DFT results

formula  space group  theory  volume [Å³/atom]
La5Pt2  C2/c  r²SCAN  31.5
Rh2As2TeSe  P21  SCAN0  18.1